Simulation summary

The initial uptake of MoCl5 after the inhibitor trimethoxy(propyl)silane (100 Pa; a full layer wherever it stays) on amorphous MoO3 (a proxy for native Mo oxide) versus amorphous SiO2 at OH coverages of 4.1 and 4.1 nm⁻² respectively (precursor at 10 Pa) was studied in transition-state theory on r2SCAN+rVV10 (no better than guessing on published processes) (remark: this method missed its lab check on sticking probabilities; first steps on ideal surfaces, not a film's selectivity; one patch of a glass that a learned potential made; the limits are for a further step that takes 1 s or no time; the slab has a lower form; this approach missed its lab check on selectivity; uptake on SiO2 may be too low; uptake on oxidised Mo is rough), where its log₁₀ of uptake rate on oxidized Mo over SiO2 (lower limit, 250 °C) equals -1.7, its log₁₀ of uptake rate on oxidized Mo over SiO2 (lower limit, 400 °C) equals -1.3, its log₁₀ of uptake rate on oxidized Mo over SiO2 (lower limit, 550 °C) equals -1.0, its log10(rox-Mo/r_SiO2) upper bound (250 °C) equals 1.0, its log10(rox-Mo/r_SiO2) upper bound (400 °C) equals 1.5 and its log10(rox-Mo/r_SiO2) upper bound (550 °C) equals 1.5.